crystal	case	theory	remark	result
bare (0001) face of beta-Si3N4	Ti atom (in C6H18N3Ti; bonded to 3 N, and to 3 N of the surface) of reacted Ti(NMe2)4 (split into C6H18N3Ti (on N and Si) and C2H6N (on Si)), coverage 0.67 per nm²	r²SCAN+rVV10	the surface is metastable, as it has a lower form; other products may be lower	smallest bond length d(Ti–N) 1.96 angstrom; largest bond length d(Ti–N) 2.41 angstrom; shortest Ti–N bond length to the surface 2.13 angstrom; maximum Ti–N bond distance to the substrate 2.34 angstrom; vertical distance above the highest heavy atom of the adsorbate-free surface 0.9 angstrom
OH/4H-SiC(0001) (1 OH on every top-layer Si)	Ti atom (in C6H18N3Ti; bonded to 3 N, and to O of the surface) of the adsorbed product of the step O-H* + Ti(NMe2)4 → O-Ti(NMe2)3* + HNMe2, coverage 1.02 per nm²	r²SCAN+rVV10	an idealized termination; the product may have lower forms	smallest bond length d(Ti–N) 1.90 angstrom; largest bond length d(Ti–N) 1.94 angstrom; length of the Ti-O bond to the substrate 1.87 angstrom; vertical distance above the highest heavy atom of the adsorbate-free surface 1.9 angstrom
clean TiN(100)	surface Ti atom (bonded to 5 N, and to C of the adsorbate; 0.1 Å above the adsorbate-free surface's top heavy atom) beside the adsorbed product of the step AlMe2(OiPr) → AlMe(OiPr)* + Me*, coverage 0.86 per nm²	r²SCAN+rVV10	the program warned about the relaxation's electronic state; the product may have lower forms	smallest bond length d(Ti–N) 2.08 angstrom; largest bond length d(Ti–N) 2.28 angstrom; bond length between surface Ti and adsorbate C 2.17 angstrom